{"formula": "LaOBiS₂", "sg": "P4/nmm", "case": "-0.75% uniaxial deformation along [110]", "xc": "r2SCAN+rVV10", "E_strained − E_unstrained [meV per atom]": 0.614, "uniaxial normal stress (compression negative) [GPa]": -1.161}